Relaxed structures from a DFT study of the aqueous cleavage of the Si-N bond of SiF3-NHSiH3 (a cluster model of silicon nitride) by HF2⁻ with NH4⁺; 3 further explicit waters, its parts already together

They can include metastable forms and fragments. Learned potentials proposed many of the starting structures.

An intermediate (5 F, 15 H, 2 N, 3 O and 2 Si atoms, singlet), relaxed in B3LYP-D4 in a continuum of water:
27
pbc="F F F"
F 2.521 -1.023 1.706
Si 1.103 -0.353 1.109
F 1.941 0.763 0.145
F 1.05 -1.46 -0.167
N 0.093 -1.626 2.203
Si -0.456 -3.168 1.433
F 0.992 0.739 2.379
F -1.147 0.143 -1.859
N 1.378 0.332 -2.601
O -1.757 2.703 -1.846
O -0.509 0.276 0.519
O -1.19 2.786 0.816
H -0.721 -1.128 2.584
H 0.737 -3.942 1.047
H -1.222 -3.9 2.467
H -1.333 -2.832 0.298
H 1.827 0.546 -1.695
H 1.562 1.086 -3.271
H 0.669 -1.839 3.026
H 1.758 -0.546 -2.97
H 0.337 0.235 -2.424
H -1.59 1.727 -1.926
H -2.692 2.825 -2.068
H -0.773 0.148 -0.472
H -0.724 1.237 0.741
H -1.421 2.896 -0.143
H -0.435 3.376 0.969

An intermediate (5 F, 15 H, 2 N, 3 O and 2 Si atoms, singlet), relaxed in B3LYP-D4 in a continuum of water:
27
pbc="F F F"
F 0.647 1.929 0.01
Si 0.799 0.308 -0.512
F 2.27 0.674 -1.265
F -0.709 -0.056 0.139
N -0.128 0.848 -2.163
Si 0.875 1.206 -3.622
F 1.595 -0.104 0.934
F -0.168 -3.172 -0.048
N -0.236 -0.29 3.04
O -1.679 -2.562 2.138
O 0.88 -1.347 -1.139
O -0.968 2.37 2.229
H -0.708 1.666 -1.937
H 1.697 0.021 -3.925
H 1.669 2.418 -3.351
H -0.071 1.461 -4.733
H 0.598 -0.326 2.431
H -0.688 0.633 2.874
H 0.033 -0.38 4.024
H -0.803 0.106 -2.383
H -0.87 -1.075 2.765
H -1.175 -2.787 1.324
H -2.585 -2.398 1.834
H 1.75 -1.606 -1.474
H 0.304 -2.349 -0.53
H -0.453 2.279 1.401
H -1.878 2.534 1.939
